Computed values

compound & symmetry & case & method & result \\
\hline
ordered ZrCuSi0.75Ge0.25 & #6 & with the lattice vectors of Zr4Ir4Si3Ge & GGA-PBEsol & DOS within ~0.4 eV of EF 0.467 states/eV per atom \\
CaIn2O4 & #227 & - & GGA-PBEsol & modulus of rigidity (Hill average) 39.06 GPa; polycrystalline Young's modulus (Hill) 106.7 GPa; elastic modulus C11 160.9 GPa; elastic modulus C12 117.8 GPa; elastic modulus C44 58.11 GPa \\
GdAgOSe & #129 & - & HSE06 hybrid DFT & largest on-site spin moment 6.849 μB \\
ordered AlAs0.8Sb0.2 & #82 & +1.5% uniaxial strain parallel to [001] & vdW-DF2 & hole effective mass mh* harmonically averaged over directions 0.165 m_0; elastic strain energy 1.171 meV atom⁻¹; uniaxial stress (tension positive) 1.004 GPa \\
Sc3Ru4Sb & #166 & - & r2SCAN meta-GGA & ΔHf -0.61 eV/atom \\
MgPt2 & #227 & - & EAM (force field) & bulk modulus B 165 GPa \\
ZrIr3Ga2 & P4/mmm & at 5 GPa & GGA-PBEsol & DOS within ~0.2 eV of EF 0.367 states/eV per atom; modulus of rigidity (Hill average) 97.76 GPa; polycrystalline Young's modulus (Hill) 260.7 GPa; elastic modulus C13 205.9 GPa; elastic modulus C33 397.4 GPa; elastic modulus C44 104.2 GPa \\
YAl5As5Se & #1 & - & GGA-PBEsol & volume 19.2 A^3/atom \\
B6NP4As & P3m1 & - & MACE-MPA-0 (machine-learned potential) & ΔHf -0.21 eV/atom \\
BaMgBiTaO6 & #216 & - & GGA-PBEsol & electron effective mass 0.28 m_0 \\
Ru2Cu7Al3 & #119 & +3% (001) biaxial strain & r2SCAN meta-GGA & out-of-plane strain normal to (001) -5.120 % \\
CaGaF5 & #71 & - & MACE-MPA-0 (machine-learned potential) & volume 15.0 A^3/atom \\